DFT-r2SCAN predicts that an adatom of molybdenum on the C11b MoSi₂(101) surface with silicon as the topmost layer (ideal cut, lowest-energy termination) (remark: not checked against measurements; this ideal face wouldn't be stable in equilibrium; may not be converged with the cell's size) has an effective formation energy (against the bulk, stoichiometric crystal at 300 °C) of 2.12 eV.
DFT-r2SCAN predicts that the Ti adatom on Si/Ti-terminated C54 TiSi2(100) (ideal cut, with a the shortest axis and c the longest) (remark: not checked against measurements; may depend on the cell's size; may not be converged with the cell's size; uses lower magnetic states in which it wasn't relaxed; this ideal face wouldn't be stable in equilibrium) has an effective formation energy (against the bulk, stoichiometric crystal at 300 °C) of -0.33 eV.
DFT-PBEsol predicts that the Si adatom on Ni/Si-terminated δ-Ni2Si(101) (ideal cut, lowest-energy termination) (remark: not checked against measurements) has an effective formation energy (against the bulk, stoichiometric crystal at 300 °C) of 0.19 eV.
RPBE gives the tungsten vacancy on the (110)-oriented surface of C11b-structured WSi₂ with both Si and W in the terminating layer (ideal cut) (remark: not checked against measurements; its lowest form is Si vacancy plus Si on W's site; this ideal face wouldn't be stable in equilibrium; may not be converged with the cell's size) an effective formation energy (against the bulk, stoichiometric crystal at 300 °C) of -0.29 eV.